Task: estimate the GGA-PBEsol result for BiEuBa2O6 (R-3).
Answer: f-electron excitation energy to the unoccupied bands in the Hubbard-I approximation 6.3 eV

Q: What does GGA-PBEsol give for Eu3CaSe4 (Cmmm)?
A: The f-electron excitation energy to the unoccupied bands in the Hubbard-I approximation is 1.6 eV.

Q: What does GGA-PBEsol give for CoUSi2 (Cmcm)?
A: The f-electron excitation energy to the unoccupied bands in the Hubbard-I approximation is 3.1 eV.

Task: estimate the GGA-PBEsol result for EuKO2 (I-42d).
Answer: f-electron excitation energy to the unoccupied bands in the Hubbard-I approximation 8.0 eV

Task: estimate the GGA-PBEsol result for SmSbSe (P4/nmm).
Answer: f-electron excitation energy to the unoccupied bands in the Hubbard-I approximation 6.7 eV

Task: estimate the GGA-PBEsol result for AuNi4Yb (F-43m).
Answer: f-electron excitation energy to the unoccupied bands in the Hubbard-I approximation 4.9 eV

Q: What does GGA-PBEsol give for Li2CeAs2 (P-3m1)?
A: The f-electron excitation energy to the unoccupied bands in the Hubbard-I approximation is 1.1 eV.

Q: What does GGA-PBEsol give for Fe2USiC (Cmcm)?
A: The f-electron excitation energy to the unoccupied bands in the Hubbard-I approximation is 2.8 eV.

Q: What does GGA-PBEsol give for IrUGe (Pnma)?
A: The f-electron excitation energy to the unoccupied bands in the Hubbard-I approximation is 2.9 eV.

Q: What does GGA-PBEsol give for YbSBr (Pmmn)?
A: The f-electron excitation energy to the unoccupied bands in the Hubbard-I approximation is 7.2 eV.

Q: What does GGA-PBEsol give for Bi3Sm5 (P6_3/mcm)?
A: The f-electron excitation energy to the unoccupied bands in the Hubbard-I approximation is 5.6 eV.

Task: estimate the GGA-PBEsol result for MoEu2O4S2 (I-42m).
Answer: f-electron excitation energy to the unoccupied bands in the Hubbard-I approximation 8.1 eV

Task: estimate the GGA-PBEsol result for Fe4YbGe2 (P4_2/mnm).
Answer: f-electron excitation energy to the unoccupied bands in the Hubbard-I approximation 5.9 eV

Q: What does GGA-PBEsol give for GaZnEuO4 (R3m)?
A: The f-electron excitation energy to the unoccupied bands in the Hubbard-I approximation is 8.1 eV.

Task: estimate the GGA-PBEsol result for Eu2NBr (P6_3/mmc).
Answer: f-electron excitation energy to the unoccupied bands in the Hubbard-I approximation 0.6 eV

Task: estimate the GGA-PBEsol result for BiEuO4 (Fddd).
Answer: f-electron excitation energy to the unoccupied bands in the Hubbard-I approximation 5.4 eV

Task: estimate the GGA-PBEsol result for USbS (I4/mmm).
Answer: f-electron excitation energy to the unoccupied bands in the Hubbard-I approximation 1.3 eV

Task: estimate the GGA-PBEsol result for scheelite-type YbPO4.
Answer: f-electron excitation energy to the unoccupied bands in the Hubbard-I approximation 8.4 eV

Task: estimate the GGA-PBEsol result for Eu2O2Se (P-3m1).
Answer: f-electron excitation energy to the unoccupied bands in the Hubbard-I approximation 7.9 eV

Task: estimate the GGA-PBEsol result for IrRhEu (Imma).
Answer: f-electron excitation energy to the unoccupied bands in the Hubbard-I approximation 6.2 eV

Task: estimate the GGA-PBEsol result for Eu2PO3N (C2/m).
Answer: f-electron excitation energy to the unoccupied bands in the Hubbard-I approximation 2.1 eV

Task: estimate the GGA-PBEsol result for NbUN2 (R-3m).
Answer: f-electron excitation energy to the unoccupied bands in the Hubbard-I approximation 3.4 eV

Q: What does GGA-PBEsol give for U2CN (R-3m)?
A: The f-electron excitation energy to the unoccupied bands in the Hubbard-I approximation is 3.0 eV.

Task: estimate the GGA-PBEsol result for InEu2N (Cmcm).
Answer: f-electron excitation energy to the unoccupied bands in the Hubbard-I approximation 0.1 eV

Task: estimate the GGA-PBEsol result for EuOS (Cmce).
Answer: f-electron excitation energy to the unoccupied bands in the Hubbard-I approximation 8.2 eV

Q: What does GGA-PBEsol give for elpasolite CeNaCs2Br6?
A: The f-electron excitation energy to the unoccupied bands in the Hubbard-I approximation is 3.7 eV.

Q: What does GGA-PBEsol give for ScDyNa2Se4 (R-3m)?
A: The f-electron excitation energy to the unoccupied bands in the Hubbard-I approximation is 5.1 eV.

Task: estimate the GGA-PBEsol result for BaEuAl4O8 (P-31m).
Answer: f-electron excitation energy to the unoccupied bands in the Hubbard-I approximation 3.3 eV

Q: What does GGA-PBEsol give for Sm2SbN (P4/nmm)?
A: The f-electron excitation energy to the unoccupied bands in the Hubbard-I approximation is 5.7 eV.

Task: estimate the GGA-PBEsol result for ZrYb2S4 (Cmmm).
Answer: f-electron excitation energy to the unoccupied bands in the Hubbard-I approximation 0.4 eV

Q: What does GGA-PBEsol give for CoNpP (P-6m2)?
A: The f-electron excitation energy to the unoccupied bands in the Hubbard-I approximation is 0.0 eV.

Task: estimate the GGA-PBEsol result for Ag2Tm5Na3Te10 (C2/m).
Answer: f-electron excitation energy to the unoccupied bands in the Hubbard-I approximation 5.9 eV